Calculated properties

Within r2SCAN, K2MgH3F (space group Immm, No. 71) (under an applied pressure of 6 GPa) is found to have a longest F bond length in the first coordination shell of 1.963 angstrom and a change in cell volume of -13.84 %.
Within HSE06, NaLiAu2F8 (space group C2/m, No. 12) (+3.6% (001) biaxial strain) is found to have a longest F bond length in the first coordination shell of 1.934 angstrom and a strain perpendicular to the (001) plane of -2.362 %.
Within HSE06, Ca2PF (space group Pmmn) (+3% biaxial strain in the (001) plane) is found to have a longest F bond length in the first coordination shell of 2.481 angstrom and a strain perpendicular to the (001) plane of -2.527 %.
Within r²SCAN+D3(BJ), F (space group C2/m, No. 12) (under an applied pressure of 1.5 GPa) (remark: doubtful) is found to have a longest F bond length in the first coordination shell of 1.398 angstrom and a change in cell volume of -12.30 %.
ferruccite (NaBF4) (space group Cmcm) (at 1.5 GPa) was studied in HSE06, where its longest F bond length in the first coordination shell equals 1.396 angstrom and its change in cell volume equals -5.328 %.